Computed values

We ran DFT (r2SCAN) on triclinic Cs₂Mg₃Zr₂S₈ (space group P-1) and found that its formation energy is -1.68 eV per atom.